Calculated properties

r2SCAN-L run on Ti3Sn (Pm-3m), point defect Zr(Sn), sublattice concentration 1/8 (remark: doubtful: it includes the strain energy of another functional's geometry) finished: energy of substitution = 1.34 eV
HSE run on Zr4CuAs (P4/mcc), point defect Li(Cu), sublattice concentration 1/4 (remark: doubtful: it includes the strain energy of another functional's geometry) finished: energy of substitution = 1.17 eV
N12 run on hexagonal BaFeO3, point defect Y(Ba) (site 2 of 2), sublattice concentration 1/6 (remark: doubtful: it includes the strain energy of another functional's geometry) finished: energy of substitution = -1.32 eV
r2SCAN+rVV10 run on ThCoSb (F-43m), point defect Pt(Co), sublattice concentration 1/8 finished: energy of substitution = -1.07 eV
DFT-LDA run on Ti3Ag2 (I4/mmm), point defect Zn(Ag), sublattice concentration 1/18 (remark: doubtful: it includes the strain energy of another functional's geometry) finished: energy of substitution = -0.17 eV
r2SCAN-L run on L12 MnPt3, point defect Pd(Pt), sublattice concentration 1/24 (remark: doubtful: it includes the strain energy of another functional's geometry) finished: energy of substitution = 0.16 eV
vdW-DF-cx run on PtPdTe3S, point defect Cu(Pt) in a sheet, sublattice concentration 1/4 (remark: doubtful: it includes the strain energy of another functional's geometry) finished: energy of substitution = 1.01 eV
DFT-LDA run on Ga3Al2P3Sb2 (R3m), Si substituting for Sb (next to 4 Ga), 1 in 8 (remark: doubtful: it includes the strain energy of another functional's geometry) finished: energy of substitution = 0.19 eV
r²SCAN run on Ni2As (Fm-3m), point defect Pt(Ni), sublattice concentration 1/16 finished: energy of substitution = 0.28 eV
r²SCAN run on Be2Zn5S4Se3 (R3m), point defect I(Se) (site 1 of 3), sublattice concentration 1/9 finished: energy of substitution = 3.01 eV
HSE run on Fe5Si3 (P63/mcm), Ir substituting for Fe (8-fold site), 1 in 20 (remark: doubtful: it includes the strain energy of another functional's geometry) finished: energy of substitution = -0.85 eV
TM run on B2 RuAl, point defect Pt(Al), sublattice concentration 1/16 finished: energy of substitution = 1.84 eV
SevenNet-0 (machine-learned potential) run on Ba3Sn5 (Cmcm), point defect Ca(Ba) (10-fold site), sublattice concentration 1/12 finished: energy of substitution = 0.52 eV
HSE run on In2Ti2O7 (C2/m), P substituting for O (2-fold site), 1 in 21 (remark: doubtful: it includes the strain energy of another functional's geometry) finished: energy of substitution = 6.91 eV
TM run on MgCd5S4Te2 (Cm), point defect Au(Cd) (site 3 of 5), sublattice concentration 1/15 (remark: doubtful: it includes the strain energy of another functional's geometry) finished: energy of substitution = 1.77 eV
GGA-PBEsol run on Ti3TaC (C2/m), point defect Si(C), sublattice concentration 1/6 finished: energy of substitution = 2.49 eV
MS0 run on fluorite-type PtAl2 (Fm-3m), point defect Li(Pt), sublattice concentration 1/16 (remark: doubtful) finished: energy of substitution = 3.62 eV
optB88-vdW run on ordered WSe0.75Te1.25 (P3m1), point defect I(Te) (site 3 of 5), sublattice concentration 1/15 (remark: doubtful: it includes the strain energy of another functional's geometry) finished: energy of substitution = 0.96 eV
r²SCAN run on AgCuHgGeS4 (I-4), point defect Zn(Cu), sublattice concentration 1/4 finished: energy of substitution = -0.23 eV
HSE run on Ba2Zn2AsSbF2 (P4mm), point defect Ga(Zn), sublattice concentration 1/8 (remark: doubtful: it includes the strain energy of another functional's geometry) finished: energy of substitution = 0.59 eV
HSE run on rock-salt SnSe, point defect Mn(Sn), sublattice concentration 1/16 (remark: doubtful: it includes the strain energy of another functional's geometry) finished: energy of substitution = -0.92 eV
GGA-PBEsol run on Sc4AsSbBi2 (P2/m), P substituting for Bi (site 1 of 2), 1 in 8 finished: energy of substitution = -0.85 eV
GGA-PBEsol run on Ag3In4Sn (P3m1), point defect Ga(In) (next to 3 Ag and 9 In), sublattice concentration 1/16 finished: energy of substitution = 0.03 eV
HSE run on ordered Cd0.5Hg0.5S (Pmc2_1), point defect Te(S) (site 2 of 2), sublattice concentration 1/16 (remark: doubtful: it includes the strain energy of another functional's geometry) finished: energy of substitution = 0.33 eV